At the PBEsol on rescaled r²SCAN geometries level, interstitial N paired with Ta substituting for Ru in Ru (P63/mmc) (96-site supercell) (remark: not checked against measurements) shows a binding energy Eb in the most energetically favorable arrangement identified (positive values indicate attraction) of 0.565 eV.
According to r²SCAN, an In atom (bonded to 6 O; 3.43 Å from the defect) at interstitial H (charge -1; as H on metal; nearest metals In at 1.9 Å, Ga at 1.9 Å, Zn at 2.6 Å, Ga at 2.8 Å and Zn at 3.1 Å) in amorphous mixed oxide of indium, gallium and zinc in the atomic proportions 1:4:1 (remark: such values missed their lab check, which had only other elements; a learned potential made the glass; usually not the lowest form at this charge; includes a lasting rearrangement of the glass) has a ¹¹⁵In NQCC (C_Q) of 93 MHz and an asymmetry parameter of the nuclear quadrupole interaction of 0.56.
According to r²SCAN on HSE06 geometries, the N-Mg pair (N_O–Mg_Hf) in monoclinic HfO2 (P21/c) (charge 0, spin 1/2, on the O site with 3 Hf at a mean 2.08 Å, about C1 symmetry, nucleus: O with 3 Hf at 2.14 to 2.18 Å and 1 Mg at 2.29 Å, 2.67 Å from the atom with the most spin) (remark: in a test radical the isotropic part was over 25% off the all-electron value) has a Fermi contact hyperfine coupling a_iso of ¹⁷O of -8.43 MHz and a ¹⁷O dipolar hyperfine coupling T (A∥ = a_iso + 2T) of -3.71 MHz.
At the detailed balance with unit sticking on r²SCAN+rVV10//rev-vdW-DF2 level, Si/Ti-terminated Ti5Si3(0001) with adsorbed SiH3OCH(CH3)2 (remark: the same calculation in rev-vdW-DF2 missed its lab check on binding energies; run without spin, with rev-vdW-DF2's change with spin added; the program warned about an electronic state) shows a log₁₀ of the desorption rate coefficient in s⁻¹ at 200 °C of -14.4, a log₁₀ of the desorption rate coefficient in s⁻¹ at 300 °C of -8.6 and a log₁₀ of the desorption rate coefficient in s⁻¹ at 400 °C of -4.5.
According to PBEsol on HSE06 geometries, the vacancy-P pair (Vac_In–P_In) in cubic InP (F-43m) (charge 0, spin 1/2, about Cs symmetry, nucleus: P with 3 In at 2.55 to 2.56 Å, with the most spin) (remark: a lower, rearranged state exists; the isotropic part lacks core polarization; in a test radical the isotropic part was over 25% off the all-electron value) has an isotropic ³¹P hyperfine coupling constant of 231 MHz and a ³¹P anisotropic hyperfine coupling constant b (A∥ = a + 2b) of 183 MHz.
According to rev-vdW-DF2, an ordered monolayer of the carboxylic acid C12H25NO2 (R-COOH → RCOO* + H*, R = 11-aminoundecyl, H* on a surface anion) on ZrO2(-111) (monoclinic, clean surface) (2.25 molecules per nm², 1 per cell) (remark: not checked against measurements) has a per-molecule reaction energy ΔEr (from the uncoated surface and gaseous reactant, ΔEr < 0 favorable) of -3.20 eV and a grafting energy per unit area from the vapour onto the ungrafted surface (negative = favourable) of -7.2 eV/nm².
At the HSE06 ΔSCF on r²SCAN+rVV10 geometries level, a surface Al atom (bonded to 3 N, and to C of the adsorbate; 1.7 Å below the adsorbate-free surface's top heavy atom) beside intact adsorbed AlMe2Cl on partially F-terminated AlN(0001) (three F to every four top Al atoms) (coverage 1.00 per nm²) (remark: its lab check passed, but had no case like this; the slab has an unscreened polarization field; the slab's own field lowers the top's lines by roughly 0.55 eV against the substrate's; its calibration, in a metal, may not carry over; at best metastable, as a reacted form is lower; a bond of the surface opens) shows an Al 2p3/2 BE (vs. E_vac of the adsorbate-free surface, one-point calibration to experiment) of 80.09 eV.
According to RPBE + defect scattering theory, P on Si's site near Si on Ni's site in NiSi (Pnma) (remark: not checked against measurements) has a Tr(Δρ0)/(3c) (c → 0) of 24.8 μΩ cm per at.%.
At the PBEsol on HSE06 geometries level, the vacancy-Mg pair (Vac_O–Mg_Hf) in ordered Hf0.5Zr0.5O2 (Pc) (polar orthorhombic phase, Hf and Zr in alternate (001) planes, charge -1, spin 1/2, on the O site with 2 Hf and 1 Zr at a mean 2.11 Å, about C1 symmetry, nucleus: Zr with 7 O at 2.04 to 2.28 Å, 3.54 Å from the atom with the most spin) shows a quadrupolar coupling constant of ⁹¹Zr of 22.6 MHz and a net spin within the atom's Voronoi cell of 0.011 electrons.
According to HSE06 on r²SCAN geometries, an O atom (bonded to 2 Ga and 1 Zn; 3.95 Å from the defect) at interstitial H (charge +1; as a hydroxyl; nearest metals Zn at 2.3 Å, Zn at 2.3 Å, Zn at 2.4 Å, Zn at 2.6 Å and Zn at 2.9 Å) in amorphous Ga-Zn oxide (Ga:Zn = 1:5) (remark: such values missed their lab check; a learned potential made the glass) has a ¹⁷O quadrupolar coupling constant C_Q of 6.15 MHz.
According to r²SCAN on r²SCAN+rVV10 geometries, intact adsorbed MeOH on a-Si3N4 surface at coverages of 4.3 nm⁻² for NH2 and 4.3 nm⁻² for NH (coverage 0.86 per nm²) (remark: one small patch, and a learned potential made the glass; the surface is metastable, as it has a lower form) has a ΔE_vac (adsorbate-covered minus adsorbate-free surface) of 0.10 eV.
According to HSE, Y-site Fe (Fe_Y) in cubic Y2O3 (Ia-3) (charge 0, spin 5/2, on the Y site with 6 O at a mean 2.28 Å, about S6 symmetry, nucleus: Y with 6 O at 2.25 to 2.32 Å, 3.44 Å from the atom with the most spin, mean of 6 alike) has a net spin within the atom's Voronoi cell of 0.001 electrons, a PAW-sphere p spin population of the atom of 0.002 electrons and an atomic d spin population ρd (PAW sphere) of -0.001 electrons.
At the HSE06 on r²SCAN geometries level, cubic SrTiO3 (Pm-3m) with Si on 6.25% of the Ti sites (1.0×10²¹ cm⁻³) (periodic array of neutral dopants, at the undoped r2SCAN lattice, no spin-orbit coupling) (remark: not checked against measurements) shows a host-band free-carrier count per dopant of 0.00, a calculated band gap Eg of the undoped host of 3.306 eV and a calculated doped-supercell band gap (filled to empty bands, sampled k-points) of 3.264 eV.
At the r²SCAN level, Mg on Si's site next to a vacancy of C in 4H-SiC (P63mc) (4H polytype, charge -1, Cs symmetry, atom: the defect's Mg, with 3 C as neighbours) shows a single-atom spring constant k_max along the stiffest direction with all other atoms clamped of 13.6 eV/Å², an on-site force constant along the intermediate principal axis (all other atoms fixed) of 11.7 eV/Å² and a self-force constant along the softest principal axis with the rest of the lattice frozen of 6.40 eV/Å².
According to ωB97M-V/SMD//B3LYP-D4, the fourth intermediate in the aqueous cleavage of the Si-N bond of Si(NHSiH3)2(NH2)-NHSiH3 (a cluster model of silicon nitride) by water (helped by NH3) (3 further explicit waters, etchant at 1 mol/L, associative path; at this point: adduct) has a Si-N Wiberg bond order (bond to the leaving group) of 0.39, an intrinsic atomic orbital partial charge on the central silicon atom of 1.70 e, an IAO charge on the leaving N of -0.95 e and a Wiberg bond order of the new Si–O bond of 0.89.
According to r²SCAN on r²SCAN+rVV10 geometries, a C atom (bonded to H and 2 C, and to Cu of the surface; one of 3 alike) of intact adsorbed Ru(EtCp)2 on bare Cu(100) surface (coverage 0.99 per nm²) (remark: partly dissociated, with a bond stretched by over 18%) has a ground-state q_Bader(C) of -0.21 e, a final-state partial charge on C from Bader analysis, including the charge of the core hole of -1.28 e, a core-hole-induced increase in the adsorbate's Bader electron count (overestimates CT) of 0.74 and a spread of initial-state C 1s binding-energy shifts over like sites (maximum minus minimum) of 0.15 eV.